Calculated properties

Compound & Space group & System & Theory & Result \\
\hline
akimotoite (MgSiO3) & R-3 & (11-20) surface, 7.1 Å film & HSEsol & electron affinity (EA) 2.50 eV \\
hafnium zirconium nitride (HfZr₃N₄) & Imm2 & (1 0 0) facet, slab thickness = 6.3 Å & r2SCAN meta-GGA & average distance from each atom to its closest neighbor 2.135 Å; separation of the film's two opposite outermost atomic planes 4.673 Å; shortest interatomic contact 2.062 Å \\
BiPd intermetallic & P6₃/mmc & - & PW91 & density of electronic states g(E) within roughly 0.2 eV on either side of the Fermi level 0.472 states/eV per atom; ⟨vF⟩ 8.656 10⁵ m/s \\
TaMoN2 & P3m1 & - & PET-OMAD-S (machine-learned potential) & Voigt–Reuss–Hill shear modulus 209.0 GPa; Hill-averaged Young's modulus 518.3 GPa; C11 559.5 GPa; C12 201.1 GPa; C13 191.7 GPa; C33 715.5 GPa \\